We ran DFT (LDA) on trigonal CGeSi [No. 156] (at 3 GPa) and found that its near-Fermi-level density of states (DOS, window half-width ≈ 0.2 eV) is 0.190 states/eV per atom. When hexagonal AlAuLa [No. 189] (on the lattice of LaNiAl) is calculated with r2SCAN+rVV10+SOC (remark: doubtful), the near-Fermi-level density of states (DOS, window half-width ≈ 0.2 eV) is 0.293 states/eV per atom. When rhombohedral CaCu2Pd [No. 160] is calculated with DFT (PBEsol), the near-Fermi-level density of states (DOS, window half-width ≈ 0.2 eV) is 0.370 states/eV per atom, the avg. Fermi velocity v_F is 6.973 10⁵ m/s, the Hill shear modulus is 28.96 GPa, the E_VRH is 75.04 GPa, the C11 is 146.0 GPa and the C12 is 47.30 GPa. We ran rSCAN on orthorhombic MoSi2Ti [No. 31] (remark: doubtful: the average over energy may be far from the value at the Fermi level itself, and can even change the other way) and found that its near-Fermi-level density of states (DOS, window half-width ≈ 0.2 eV) is 0.478 states/eV per atom.